Calculated properties

dissociation of adsorbed CH3C(C)C(C)CH3 into 2 adsorbed CH3CC on Ru/Si-terminated CsCl-type RuSi(110) / RPBE//rev-vdW-DF2 / activation energy from the adsorbed reactant 1.80 eV
breakdown of CCHC(C)CHCCHC already adsorbed on ruthenium (10-11) into CCHC(C)CHC* and CHC* / rev-vdW-DF2 (remark: this method missed its lab check) / activation energy from the adsorbed reactant 0.94 eV
the reaction CH3CH(CH3)NCCH2* → CH3C(CH3)NCCH2* + H* on Si-terminated NiSi2(111) / RPBE//rev-vdW-DF2 / activation energy from the adsorbed reactant 1.00 eV / ETS − E(gas-phase reactant) 0.08 eV
decomposition of surface-bound CH2CH to surface-bound CH2 and CH on silicon-terminated Mo5Si3(110) / r²SCAN+rVV10//rev-vdW-DF2 (remark: the same calculation in rev-vdW-DF2 missed its lab check) / activation energy from the adsorbed reactant 0.95 eV
the reaction Mo(NH)(OH)* → Mo(OH)* + NH* on Mo/N-terminated β-Mo2N(001) / r²SCAN+rVV10//rev-vdW-DF2 (remark: the same calculation in rev-vdW-DF2 missed its lab check) / activation energy from the adsorbed reactant 1.54 eV
reaction SiN(C(CH3)(NCH3))(CH3)* → Me-amd* + Si* on Ni/Si-terminated NiSi(111), Me-amd: N,N'-dimethylacetamidinate / RPBE//rev-vdW-DF2 (remark: the surface itself rearranges) / activation energy from the adsorbed reactant 0.75 eV
reaction SiH2Cl2* → SiHCl2* + H* on Si-terminated CoSi2(111) precovered with 5.4 SiCl per nm², 1.12 nm² cell / rev-vdW-DF2 (remark: this method missed its lab check on clean surfaces' barriers) / activation energy from the adsorbed reactant 0.75 eV / transition-state energy relative to the separately adsorbed products 1.05 eV / ETS − E(gas-phase reactant) 0.24 eV
the reaction SiH3Cl* → SiH2Cl* + H* on Si-terminated C49-TiSi2(021) (axes a < c < b) / RPBE//rev-vdW-DF2 (remark: the saddle has no imaginary mode on a rigid slab; the reactant is unbound in this method, so this means little) / activation energy from the adsorbed reactant 0.23 eV
reaction Si(CH3)2(N(C(CH3)(NCH(CH3)2))(CH(CH3)2))* → iPr-amd* + Si(CH3)2* on Cu(111), iPr-amd: N,N'-diisopropylacetamidinate / rev-vdW-DF2 (remark: this method missed its lab check) / activation energy from the adsorbed reactant 0.67 eV
CH3CH(CH3)OH* → CH3CH(CH2)OH* + H* on Ir(111) precovered with 11.6 F/nm², 1.03 nm² cell / optB88-vdW//rev-vdW-DF2 (remark: the same calculation in rev-vdW-DF2 missed its lab check on clean surfaces' barriers) / activation energy from the adsorbed reactant 0.60 eV / ΔEa,app (covered − clean), with gas-phase reference states -1.68 eV
reaction tmm* → CH2C(CH)CH2* + H* on N-terminated ε-TaN(10-11), tmm: trimethylenemethane / r²SCAN+rVV10//rev-vdW-DF2 (remark: the same calculation in rev-vdW-DF2 missed its lab check) / activation energy from the adsorbed reactant 0.96 eV
breakdown of RhCl(CO)2 already adsorbed on rhodium (111) into RhCl(CO)* and CO* / rev-vdW-DF2 (remark: this method missed its lab check) / activation energy from the adsorbed reactant 0.29 eV / ETS − E(gas-phase reactant) -3.29 eV
the reaction TiF2* → TiF* + F* on Al-terminated Al3Ti(110) / RPBE//rev-vdW-DF2 / activation energy from the adsorbed reactant 0.76 eV
WBr5(ads) → WBr4(ads) + Br(ads) on the W(110) surface / rev-vdW-DF2 (remark: this method missed its lab check; it probably has a faster way to split; further bonds break past the saddle) / activation energy from the adsorbed reactant 0.02 eV / ETS − E(gas-phase reactant) -6.13 eV
the reaction CH* → C* + H* on N/Ti-terminated TiN(100) / r²SCAN+rVV10//rev-vdW-DF2 (remark: the same calculation in rev-vdW-DF2 missed its lab check) / activation energy from the adsorbed reactant 1.50 eV
the reaction HCOOH* → HCOO* + H* on Co(0001) / rev-vdW-DF2 (remark: this method missed its lab check) / activation energy from the adsorbed reactant 0.36 eV / ETS − E(gas-phase reactant) -0.29 eV
reaction CH4* → CH3* + H* on Al-terminated θ-CuAl2(001) precovered with 8.2 CH3 per nm², 1.46 nm² cell / RPBE//rev-vdW-DF2 (remark: the surface itself rearranges) / activation energy from the adsorbed reactant 3.29 eV / ETS − E(gas-phase reactant) 3.34 eV / ΔEa,app (covered − clean), with gas-phase reference states 1.69 eV
removal of the (CH3)3CN ligand from adsorbed Mo((CH3)3CN) on Mo(111) to form Mo* + (CH3)3CN* / RPBE//rev-vdW-DF2 / activation energy from the adsorbed reactant 0.95 eV
elementary step AlF3* + * → AlF2* + F* on Al3Ta(110) with Al termination / rev-vdW-DF2 (remark: this method missed its lab check; the top lies below the separated reactants or products) / activation energy from the adsorbed reactant 0.74 eV / ETS − E(gas-phase reactant) -1.65 eV
*CH2NH decomposition to *CH2 + *NH over the Si-terminated (021) facet of ZrSi2 (lattice constants c < a < b) / r²SCAN+rVV10//rev-vdW-DF2 (remark: the same calculation in rev-vdW-DF2 missed its lab check) / activation energy from the adsorbed reactant 0.94 eV / ETS − E(gas-phase reactant) -1.21 eV
the reaction SiHCH2CHCH2* → SiCH2CHCH2* + H* on Si-terminated MnP-type RhSi(011) (axes b < a < c) / r²SCAN+rVV10//rev-vdW-DF2 (remark: the same calculation in rev-vdW-DF2 missed its lab check; the saddle has no imaginary mode on a rigid slab) / activation energy from the adsorbed reactant 0.49 eV
SiF3N(CH3)2_ad → SiF2N(CH3)2_ad + F_ad on δ-Ni2Si (100) (Ni-terminated, axes b < a < c) / r²SCAN+rVV10//rev-vdW-DF2 (remark: the same calculation in rev-vdW-DF2 missed its lab check) / activation energy from the adsorbed reactant 1.03 eV / ETS − E(gas-phase reactant) -0.32 eV
the reaction CH3NH2* → CH2NH2* + H* on Si-terminated TiSi(210) (axes b < c < a) / rev-vdW-DF2 (remark: this method missed its lab check) / activation energy from the adsorbed reactant 1.22 eV / ETS − E(gas-phase reactant) -0.16 eV
elementary step AlClF2* → AlClF* + F* on the Al-terminated (110) surface of γ-TiAl / optB88-vdW//rev-vdW-DF2 (remark: the same calculation in rev-vdW-DF2 missed its lab check) / activation energy from the adsorbed reactant 0.70 eV / ETS − E(gas-phase reactant) -1.53 eV